Computed values

At the DFT-r2SCAN level, F1 Mg3 N3 Nb1 (space group Pmmm) shows an optical transmission window width above the lowest-energy plasmon of 1.16 eV, a spectral bandwidth of optical hyperbolicity of 0.70 eV, a CIELAB chroma of 16, a CIE 1976 lightness (L*) of 41, an a* value of -2 and a b* component in CIE L*a*b* color space of -16.